Simulation summary

Calculations on a single oxygen vacancy flanked by 2 N that substitute for 2 O, near the interface of amorphous HfO2 on amorphous In2O3 (a-In2O3 side of interface 1, d = 2.4 Å) with TASK (remark: one site in one model; a metastable level in HSE06; the glass itself may hold the carrier; a nearby site is lower; a lower state of another sort isn't counted; the same calculation in HSE06 missed its lab check) yield an Et − Ev (+2/+1), a-In2O3 of 0.65 eV.